Calculated properties

Task: estimate the r2SCAN+rVV10 result for ZrO2 with the monoclinic P21/c structure and dual cation substitution by Y (6.25%) and V (6.25%) (stress-free, one quasi-random Zr28Y2V2O64 cell).
Answer: effective coordination number of Y 6.6, average first-shell bond length of Y 2.254 Å, effective coordination number of Zr 6.5, average first-shell bond length of Zr 2.135 Å, effective coordination number of V 4.3 and average first-shell bond length of V 1.817 Å